Relaxed structures from a DFT study of the reaction Zn(CH3)2(g) → ZnCH3* + CH3* (dissociative adsorption; ZnCH3 goes to the Sb atom and CH3 to the In atom) at two bonded surface atoms (bare In and bare Sb) on clean InSb(110)

They can include metastable forms and reference structures, such as a clean host or a free molecule. Learned potentials proposed many of the starting structures, and made any amorphous part.

A slab (C2H18In30Sb30Zn), relaxed in r2SCAN+rVV10 with the first 24 atoms held:
81
Lattice="13.8336 0 0 0 13.0424 0 0 0 27.5" pbc="T T F"
H 0 1.01 6
H 4.611 1.01 6
H 9.222 1.01 6
H 2.306 3.898 6.024
H 6.917 3.898 6.024
H 11.528 3.898 6.024
H 0 7.532 6
H 4.611 7.532 6
H 9.222 7.532 6
H 2.306 10.419 6.024
H 6.917 10.419 6.024
H 11.528 10.419 6.024
In 0 0 7.429
In 4.611 0 7.429
In 9.222 0 7.429
Sb 2.306 4.891 7.429
Sb 6.917 4.891 7.429
Sb 11.528 4.891 7.429
In 0 6.521 7.429
In 4.611 6.521 7.429
In 9.222 6.521 7.429
Sb 2.306 11.412 7.429
Sb 6.917 11.412 7.429
Sb 11.528 11.412 7.429
In 2.305 3.163 9.686
In 6.919 3.166 9.687
In 11.526 3.166 9.688
In 2.305 9.687 9.685
In 6.918 9.687 9.687
In 11.526 9.687 9.688
Sb 4.613 1.534 9.758
Sb 9.222 1.532 9.757
Sb 13.831 1.534 9.758
Sb 0 8.055 9.754
Sb 4.611 8.055 9.754
Sb 9.222 8.052 9.761
Sb 2.305 4.747 12.04
Sb 6.918 4.753 12.04
Sb 11.526 4.753 12.04
In 0 6.388 12.007
In 4.61 6.387 12.006
In 9.222 6.397 12.03
Sb 2.306 11.293 12.027
Sb 6.919 11.284 12.036
Sb 11.525 11.284 12.036
In 4.616 12.929 12.03
In 9.222 12.93 12.031
In 13.828 12.929 12.03
Sb 0.002 1.551 14.32
Sb 4.609 1.551 14.32
Sb 9.222 1.564 14.313
Sb -0.001 8.063 14.274
Sb 4.611 8.063 14.274
Sb 9.222 8.066 14.314
In 2.305 3.205 14.45
In 6.912 3.207 14.446
In 11.532 3.207 14.446
In 2.305 9.701 14.391
In 6.913 9.708 14.418
In 11.531 9.709 14.418
In 9.223 5.931 16.122
In 4.64 12.436 16.098
In 13.802 12.436 16.098
In 9.221 12.45 16.086
In 0.002 5.992 16.156
In 4.608 5.992 16.156
Sb 2.305 4.573 16.932
Sb 6.909 4.569 16.94
Sb 11.537 4.567 16.941
Sb 2.304 11.079 16.89
Sb 6.932 11.054 16.928
Sb 11.51 11.054 16.928
H 4.784 8.37 17.59
H 13.649 8.378 17.592
Zn 2.3 8.188 18.282
C 0.376 8.073 18.483
C 4.224 8.07 18.482
H 0.034 7.082 18.804
H 4.562 7.079 18.806
H 0.066 8.771 19.269
H 4.537 8.77 19.266

A slab (C2H18In30Sb30Zn), relaxed in r2SCAN+rVV10 with the first 24 atoms held:
81
Lattice="13.8336 0 0 0 13.0424 0 0 0 27.5" pbc="T T F"
H 0 1.01 6
H 4.611 1.01 6
H 9.222 1.01 6
H 2.306 3.898 6.024
H 6.917 3.898 6.024
H 11.528 3.898 6.024
H 0 7.532 6
H 4.611 7.532 6
H 9.222 7.532 6
H 2.306 10.419 6.024
H 6.917 10.419 6.024
H 11.528 10.419 6.024
In 0 0 7.429
In 4.611 0 7.429
In 9.222 0 7.429
Sb 2.306 4.891 7.429
Sb 6.917 4.891 7.429
Sb 11.528 4.891 7.429
In 0 6.521 7.429
In 4.611 6.521 7.429
In 9.222 6.521 7.429
Sb 2.306 11.412 7.429
Sb 6.917 11.412 7.429
Sb 11.528 11.412 7.429
In 2.305 3.163 9.686
In 6.918 3.166 9.687
In 11.525 3.166 9.687
In 2.305 9.686 9.685
In 6.917 9.687 9.687
In 11.525 9.687 9.688
Sb 4.612 1.534 9.758
Sb 9.221 1.533 9.757
Sb 13.831 1.534 9.758
Sb -0.001 8.055 9.754
Sb 4.611 8.055 9.754
Sb 9.222 8.052 9.761
Sb 2.304 4.746 12.04
Sb 6.917 4.752 12.041
Sb 11.526 4.752 12.04
In 0 6.387 12.007
In 4.609 6.387 12.007
In 9.222 6.396 12.029
Sb 2.303 11.293 12.027
Sb 6.917 11.283 12.036
Sb 11.522 11.284 12.036
In 4.614 12.929 12.03
In 9.219 12.93 12.031
In 13.826 12.929 12.03
Sb 0 1.55 14.321
Sb 4.607 1.549 14.322
Sb 9.22 1.563 14.314
Sb 4.609 8.063 14.273
Sb 9.22 8.067 14.313
Sb 13.831 8.063 14.274
In 2.304 3.204 14.45
In 6.909 3.207 14.447
In 11.53 3.205 14.446
In 2.303 9.702 14.391
In 6.911 9.709 14.418
In 11.529 9.708 14.417
In 9.212 5.931 16.119
In 4.643 12.435 16.1
In 9.226 12.449 16.087
In 13.805 12.435 16.098
In 4.596 5.994 16.157
In 13.828 5.987 16.15
Sb 2.297 4.57 16.933
Sb 6.898 4.572 16.94
Sb 11.527 4.569 16.939
Sb 2.307 11.077 16.89
Sb 6.936 11.053 16.929
Sb 11.514 11.052 16.929
H 4.84 8.371 17.588
H 13.691 8.357 17.601
Zn 2.345 8.185 18.276
C 0.423 8.053 18.489
C 4.271 8.083 18.479
H 0.096 7.056 18.806
H 4.619 7.104 18.827
H 4.568 8.803 19.25
H 0.108 8.745 19.279

A slab (C2H18In30Sb30Zn), relaxed in r2SCAN+rVV10 with the first 24 atoms held:
81
Lattice="13.8336 0 0 0 13.0424 0 0 0 27.5" pbc="T T F"
H 0 1.01 6
H 4.611 1.01 6
H 9.222 1.01 6
H 2.306 3.898 6.024
H 6.917 3.898 6.024
H 11.528 3.898 6.024
H 0 7.532 6
H 4.611 7.532 6
H 9.222 7.532 6
H 2.306 10.419 6.024
H 6.917 10.419 6.024
H 11.528 10.419 6.024
In 0 0 7.429
In 4.611 0 7.429
In 9.222 0 7.429
Sb 2.306 4.891 7.429
Sb 6.917 4.891 7.429
Sb 11.528 4.891 7.429
In 0 6.521 7.429
In 4.611 6.521 7.429
In 9.222 6.521 7.429
Sb 2.306 11.412 7.429
Sb 6.917 11.412 7.429
Sb 11.528 11.412 7.429
In 2.306 3.164 9.684
In 6.916 3.163 9.684
In 11.528 3.165 9.686
In 2.301 9.686 9.687
In 6.92 9.686 9.687
In 11.527 9.689 9.688
Sb -0.001 1.533 9.76
Sb 4.61 1.533 9.751
Sb 9.223 1.532 9.76
Sb 4.611 8.059 9.755
Sb 9.224 8.053 9.759
Sb 13.83 8.053 9.758
Sb 2.306 4.761 12.031
Sb 6.914 4.76 12.031
Sb 11.527 4.757 12.037
In -0.001 6.399 12.026
In 4.61 6.406 12.022
In 9.221 6.398 12.026
Sb 2.299 11.278 12.037
Sb 6.92 11.278 12.035
Sb 11.527 11.281 12.038
In -0.001 12.924 12.031
In 4.61 12.909 12.004
In 9.221 12.924 12.032
Sb 0.005 1.547 14.322
Sb 4.609 1.514 14.278
Sb 9.214 1.545 14.322
Sb 0.009 8.072 14.307
Sb 4.61 8.101 14.292
Sb 9.212 8.074 14.306
In 2.325 3.18 14.407
In 6.894 3.178 14.406
In 11.526 3.183 14.419
In 2.302 9.744 14.447
In 6.918 9.743 14.445
In 11.528 9.708 14.424
In 9.24 5.932 16.098
In 13.812 5.93 16.099
In 4.609 5.964 16.078
In 0.001 12.44 16.114
In 9.216 12.439 16.116
In 4.61 12.557 16.253
Sb 11.525 4.531 16.931
Sb 2.313 4.569 16.896
Sb 6.907 4.571 16.893
Sb 2.305 11.076 16.947
Sb 6.912 11.073 16.945
Sb 11.526 11.061 16.924
H 3.717 1.469 17.66
H 5.537 1.473 17.65
C 4.631 1.518 18.261
H 4.637 0.739 19.026
Zn 4.629 3.309 19.052
H 4.652 5.8 19.532
C 4.614 4.895 20.142
H 3.705 4.936 20.747
H 5.475 4.908 20.814
